Computed values

HSE06 (relaxed in HSE06) + transition-state theory with r2SCAN prefactors gives an O vacancy in amorphous In-Ga-Zn oxide (In:Ga:Zn = 1:3:2) (mean over sites) (remark: a learned potential made the glass; not checked against measurements; in r2SCAN it would probably ionise first at some sites; a larger cell would probably lower r2SCAN's barrier at some sites) a log10 of the lowest-barrier hop's rate per second (charge 0, the vacancy moves, at 100 °C) of -4.6 and a log10 of the lowest-barrier hop's rate per second (charge 0, the vacancy moves, at 250 °C) of 0.6. r2SCAN+rVV10 predicts that SiF$_2$ adsorbed on clean cubic TaN(100) (distorted) (intact molecule, surface coverage 0.65 nm^-2) (remark: the thin slab distorts; the surface is metastable, as it has a lower form; a bond of the surface opens) has a shortest bond from adsorbate F to surface Ta of 2.27 Å, a shortest bond from adsorbate Si to surface N of 1.66 Å and a largest change in Si-F bond length on adsorption of 0.084 Å. r2SCAN+rVV10 gives Ni_6/F-TiN(111) (full F layer on the next N sites) (lowest-energy structure found, unreacted with the surface) (remark: this method missed its lab check; a larger cell may hold a lower, longer shape; rests on an intact structure that is metastable against reacting with the surface; an idealized termination) a binding energy per atom against isolated adatoms (positive if bound) of 1.37 eV, an energy to detach one atom as an isolated adatom of 2.33 eV, an energy per atom relative to the bulk metal of 2.26 eV, a binding energy per atom against free atoms (positive if bound) of 2.59 eV, an energy to split into adsorbed clusters of 4 and 2 atoms of 3.63 eV and an energy to split into adsorbed clusters of 3 and 3 atoms of 4.20 eV. G0W0@ωB97X-D3(BJ)//ωB97X-D3(BJ) predicts that gaseous Pt(OH)(Me-amd) (name: (N,N'-dimethylacetamidinato)(hydroxo)platinum) (remark: not checked against measurements) has a binding energy of occupied level 13 (counted from the highest, with levels of like energy grouped) of 15.0 eV, a binding energy of occupied level 14 (counted from the highest, with levels of like energy grouped) of 15.1 eV, a binding energy of occupied level 15 (counted from the highest, with levels of like energy grouped) of 15.3 eV, a binding energy of occupied level 16 (counted from the highest, with levels of like energy grouped) of 16.1 eV, a binding energy of occupied level 17 (counted from the highest, with levels of like energy grouped) of 16.9 eV and a binding energy of occupied level 18 (counted from the highest, with levels of like energy grouped) of 16.9 eV. r2SCAN-D4/SMD//B3LYP-D4 gives the aqueous cleavage of the Si-Sb bond of Si(OH)3-SbH2 (a cluster model of antimony-doped silicon) by water (neat H₂O, associative path, 3 added explicit H₂O) (remark: this method missed its lab check; the change with temperature is unreliable) a log10 of the Eyring rate per bond in s⁻¹ (80 °C, in pure water) of 3.1 and a log10 of the Eyring rate per bond in s⁻¹ (160 °C, in pure water) of 3.5. ωB97M-V//r2SCAN+rVV10 gives the etch reaction SnF4(s) + 3 HNMe2(g) → SnF(NMe2)3(g) + 3 HF(g) of bulk crystalline SnF$_4$ (I4/mmm) (remark: only r2SCAN+rVV10 has a lab check's verdict) an overall reaction energy per atom removed of 3.35 eV. r2SCAN+rVV10 gives a Pca2_1 Hf$_{0.5}$Zr$_{0.5}$O$_2$ (001) slab in vacuum (6 cation layers) (polar axis c, Hf and Zr in alternate planes, with 1 × (3 O replaced by 2 N) on each face per 26 Å² cell, faces named by its polarization as cut) (remark: not checked against measurements; the film left that phase as it relaxed, and what it became depends on the search) a mean bond length of N bound to 4 cations (inside the film) of 2.08 Å and a mean Bader charge of N bound to 4 cations (inside the film) of -1.62 e. G0W0@ωB97X-D3(BJ)//ωB97X-D3(BJ) predicts that gaseous AlH2(NiPr2) (name: (diisopropylamido)dihydridoaluminium) has a binding energy of occupied level 1 (counted from the highest, with levels of like energy grouped) of 8.4 eV. GGA-PBEsol gives the band of the rock of CH2 bonded to C and N (mixed with the rock of CH3 bonded to C; the higher in wavenumber of 2 such; one mode per cell) at the reacting site after the step O-SiMe3* + SiH2(NEt2)2 → O-SiH2(NEt2)* + SiMe3(NEt2) (earlier: SiMe3(NMe2) binds at O-H and loses NMe2 as HNMe2) on α-cristobalite SiO2(101) with 4.9 single silanols per nm² (1.6 nm² cell) (remark: such values missed their lab check in r2SCAN+rVV10; the product may have lower forms) a harmonic wavenumber of 1168 cm-1. r²SCAN predicts that dissolved Ta in MoC (P-6m2) (rich limits set by the pure elements or spontaneous vacancies, ignoring other compounds) (remark: not checked against measurements; this route is in doubt) has an equilibrium activation energy of diffusion as an interstitial, from its most stable site (Mo-rich) of 12.65 eV and an equilibrium activation energy of diffusion as an interstitial, from its most stable site (C-rich) of 13.08 eV. rev-vdW-DF2 on r2SCAN+rVV10 geometries gives the reaction Si-O + H2S → Si-SH + H-O of one molecule with one Si-O bond in low-k organosilicate glass (SiCOH) with a 1:1 CH3:Si ratio (Si$_{22}$C$_{22}$O$_{33}$H$_{66}$ supercell) (one bond chosen for a low TS, 1.63 Å long, coordination 3 O + 1 C at the attacked Si and 2 Si at the leaving O, angle at that O 132°) (remark: barely checked against measurements; the glass is a bond-switching model; probably about 0.2 eV too low, to judge by coupled cluster on molecules) a transition-state energy (relative to the free gas and the empty glass) of 1.26 eV and an activation barrier (from the molecule's lowest state beside the bond) of 1.63 eV. r2SCAN with HSE06 band edges gives a phosphorus interstitial in zinc-blende ZnS (remark: a lower state may be missing) a zero phonon line (electron capture at charge +1) of 1.98 eV, a relaxation energy (electron capture at charge +1) of 1.78 eV, a mean phonon energy (electron capture at charge +1) of 18 meV, a lower bound on the Huang Rhys factor (electron capture at charge +1) of 97.8 and a classical barrier to nonradiative capture (electron capture at charge +1) of 0.01 eV.